Within DFT (PBEsol), Co1 Ir2 Mo1 (Cmcm, #63) is found to have a unit cell dimension a of 5.380 Å, a unit-cell edge length b of 9.266 Å, a lattice parameter c of 4.260 Å, a density of 16.86 g/cc and an average nearest-neighbor distance of 2.609 Å.